r²SCAN on r²SCAN+rVV10 geometries predicts that a surface O atom (bonded to 3 Hf; 4.7 Å below the adsorbate-free surface's top heavy atom; one of 2 alike) beside intact adsorbed TaCl5 on monoclinic HfO₂(1̄11) fluorinated to 18.3 F atoms/nm² (areal coverage of 0.76 per square nanometer) (remark: the surface is metastable, as it has a lower form; partly dissociated, with a bond stretched by over 18%; a bond of the surface opens) has a ground-state Bader charge of O of -1.27 e, a Bader charge of O with the core hole (hole charge included) of -0.77 e and a range of initial-state O 1s core-level shifts among like atoms (max − min) of 0.08 eV.
r²SCAN on r²SCAN+rVV10 geometries predicts that a surface O atom (bonded to 2 Zr, and to Ti of the adsorbate; level with the adsorbate-free surface's top heavy atom; one of 2 alike) beside reacted TiI4 (split into I3Ti (on O and Zr) and I (on Zr)) on clean m-ZrO₂(1̄11) (areal coverage of 0.75 per square nanometer) (remark: other products may be lower) has a ground-state Bader charge of O of -1.26 e, a Bader charge of O with the core hole (hole charge included) of -0.81 e and a range of initial-state O 1s core-level shifts among like atoms (max − min) of 0.31 eV.